Calculated properties

Q: What does RPBE//rev-vdW-DF2 give for SiCl$_{2}$F$_{2}$ adsorbate on Ru/Si-terminated RuSi(110) in the CsCl structure (remark: the same calculation in rev-vdW-DF2 missed its lab check)?
A: The ΔE$_{ads}$ (negative for stable adsorption) is 0.26 eV and the reaction energy of formation from gaseous HF, SiH$_{4}$, HCl and H$_{2}$ is -3.43 eV.

Task: estimate the rev-vdW-DF2//r2SCAN+rVV10 result for ZnEt2 adsorbed on bare amorphous InGaZnO4 (coverage 0.86 per nm², intact) (remark: not checked against measurements; one small patch, and a learned potential made the glass; at best metastable, as a reacted form is lower in r2SCAN+rVV10).
Answer: binding energy to the surface (negative if bound) -1.31 eV

Q: What does ωB97M-V//r2SCAN+rVV10 give for SiMeCl3 adsorbed on β-Si3N4(0001) with 6.0 NH2 and 6.0 NH per nm² (coverage 0.67 per nm², intact) (remark: not checked against measurements)?
A: The binding energy to the surface (negative if bound) is -0.47 eV.

Q: What does RPBE-D3//r2SCAN+rVV10 give for SiMe3(NMe2) adsorbed on fluorinated rutile TiO2(110), with 5.2 terminal F and 5.2 bridging F per nm² (coverage 0.87 per nm², intact) (remark: not checked against measurements; the gap nearly closes, so it's sensitive to the cell and method; depends on the slab's thickness; the surface is metastable, as it has a lower form)?
A: The binding energy to the surface (negative if bound) is -0.97 eV.

Task: estimate the ωB97M-V//r2SCAN+rVV10 result for the BCl$_{3}$/monoclinic ZrO$_{2}$($\bar{1}$11) adsorption system, bare surface (coverage 0.75 per nm², intact) (remark: not checked against measurements).
Answer: binding energy to the surface (negative if bound) -3.01 eV

Task: estimate the r2SCAN+rVV10//rev-vdW-DF2 result for MoH2Cp2 adsorbed on Mo(110) precovered with 1.1 (Cp) per nm² (1.75 nm² cell) (remark: the same calculation in rev-vdW-DF2 missed its lab check on clean surfaces; it may split as it lands).
Answer: ΔE$_{ads}$ (negative for stable adsorption) -4.71 eV

Task: estimate the r2SCAN+rVV10 result for Cl$_{2}$ adsorbed on a freestanding graphene sheet (coverage 0.77 per nm², intact) (remark: not checked against measurements).
Answer: binding energy to the surface (negative if bound) -0.22 eV

Q: What does optB88-vdW//rev-vdW-DF2 give for Si3H8 adsorbed on Si-terminated tetragonal WSi2(112) (remark: the same calculation in rev-vdW-DF2 missed its lab check)?
A: The ΔE$_{ads}$ (negative for stable adsorption) is -0.64 eV and the formation energy with SiH$_{4}$(g) and H$_{2}$(g) as reference states is -0.44 eV.

Task: estimate the ωB97M-V//r2SCAN+rVV10 result for EtSH adsorbed on bare bixbyite Y2O3(111) (coverage 0.52 per nm², intact) (remark: not checked against measurements; at best metastable, as a reacted form is lower in r2SCAN+rVV10).
Answer: binding energy to the surface (negative if bound) -1.10 eV

Q: What does r2SCAN+rVV10 give for SiH3(NMe2) adsorbed on a free monolayer of MoS2 (coverage 0.72 per nm², intact) (remark: not checked against measurements)?
A: The binding energy to the surface (negative if bound) is -0.45 eV.

Q: What does rev-vdW-DF2//r2SCAN+rVV10 give for HBr adsorbed on Si(100)-(2×1), with one NH2 and one H on each dimer, and every NH2 on the same side of the row (coverage 0.85 per nm², intact) (remark: not checked against measurements; at best metastable, as a reacted form is lower in r2SCAN+rVV10)?
A: The binding energy to the surface (negative if bound) is -0.26 eV.

Task: estimate the rev-vdW-DF2 result for C2H6 adsorbed on Cu(111) (remark: this method missed its lab check).
Answer: ΔE$_{ads}$ (negative for stable adsorption) -0.20 eV and formation energy with CH$_{4}$(g) and H$_{2}$(g) as reference states 0.51 eV

Q: What does r2SCAN+rVV10//rev-vdW-DF2 give for CpH adsorbed on Ni/Si-terminated NiSi(010) (axes b < a < c) (remark: the same calculation in rev-vdW-DF2 missed its lab check)?
A: The ΔE$_{ads}$ (negative for stable adsorption) is -2.72 eV and the formation energy with CH$_{4}$(g) and H$_{2}$(g) as reference states is 4.04 eV.

Task: estimate the RPBE-D3//r2SCAN+rVV10 result for adsorbed XeF$_{2}$ on a bare α-Al$_{2}$O$_{3}$ (0001) surface (coverage 0.73 per nm², intact) (remark: not checked against measurements; at best metastable, as a reacted form is lower in r2SCAN+rVV10).
Answer: binding energy to the surface (negative if bound) -1.27 eV

Task: estimate the RPBE-D3//r2SCAN+rVV10 result for CF2 adsorbed on amorphous HfO2 with 6.7 F per nm² (coverage 0.84 per nm², intact) (remark: not checked against measurements; one small patch, and a learned potential made the glass; the surface is metastable, as it has a lower form; at best metastable, as a reacted form is lower in r2SCAN+rVV10; a bond of the surface opens).
Answer: binding energy to the surface (negative if bound) -0.98 eV

Q: What does rev-vdW-DF2 give for HCHO on an otherwise clean W(110) surface (coverage 0.88 per nm², intact) (remark: the same calculation in r2SCAN+rVV10 missed its lab check)?
A: The binding energy to the surface (negative if bound) is -2.47 eV.

Q: What does rev-vdW-DF2 give for WOCl4 adsorbed on bare C54-TiSi2(001) (coverage 0.64 per nm², intact) (remark: not checked against measurements; the thin slab distorts; the surface is metastable, as it has a lower form)?
A: The binding energy to the surface (negative if bound) is -5.62 eV.

Task: estimate the rev-vdW-DF2//r2SCAN+rVV10 result for AlMe2Cl adsorbed on α-cristobalite SiO2(101) with 4.9 F per nm² (coverage 0.61 per nm², intact) (remark: not checked against measurements; counts from the monomer, though the vapour can be largely dimers).
Answer: binding energy to the surface (negative if bound) -0.49 eV

Task: estimate the r2SCAN+rVV10//rev-vdW-DF2 result for AlClI$_{2}$ adsorbed on IrAl(110) exposing both Al and Ir atoms (remark: the same calculation in rev-vdW-DF2 missed its lab check).
Answer: ΔE$_{ads}$ (negative for stable adsorption) -3.56 eV and ΔE$_{form}$ (ref. Al(s), HCl(g), HI(g), H$_{2}$(g)) -6.48 eV

Q: What does rev-vdW-DF2 give for Si2H6 adsorbed on Si-terminated tetragonal MoSi2(112) precovered with 16.9 Si per nm² (1.24 nm² cell) (remark: this method missed its lab check on clean surfaces; the surface itself rearranges; the layer rearranges into a lower form than its reference; the layer has a lower arrangement that the search missed)?
A: The ΔE$_{ads}$ (negative for stable adsorption) is -0.46 eV and the change in adsorption energy relative to the clean surface (positive = weaker binding) is -0.07 eV.

Task: estimate the optB88-vdW//rev-vdW-DF2 result for SiCl4 adsorbed on Si-terminated MnP-type RhSi(011) (axes b < a < c) (remark: the same calculation in rev-vdW-DF2 missed its lab check).
Answer: ΔE$_{ads}$ (negative for stable adsorption) -0.56 eV and formation energy (gas-phase references: HCl, SiH$_{4}$, H$_{2}$) -3.81 eV

Task: estimate the rev-vdW-DF2 result for cyclo[CH$_{2}$CH$_{2}$CH$_{2}$CH$_{2}$CH$_{2}$CH$_{2}$CHCH]* on Pt(111) (remark: this method missed its lab check).
Answer: ΔE$_{ads}$ (negative for stable adsorption) -1.80 eV and formation energy with CH$_{4}$(g) and H$_{2}$(g) as reference states 5.06 eV

Task: estimate the vdW-DF2 result for C$_{2}$H$_{4}$ on an otherwise clean Ru(0001) surface (coverage 0.99 per nm², intact) (remark: the same calculation in r2SCAN+rVV10 missed its lab check).
Answer: binding energy to the surface (negative if bound) -0.62 eV

Task: estimate the HSE06-D3//r2SCAN+rVV10 result for Hf(OtBu)4 adsorbed on bare Cu2O(111) (coverage 0.81 per nm², intact) (remark: not checked against measurements).
Answer: binding energy to the surface (negative if bound) -3.89 eV